Computed values

1. Mg2CdZnO4 (#156), at 6 GPa: DFT (PBEsol) mean atomic volume 12.4 Å³ per atom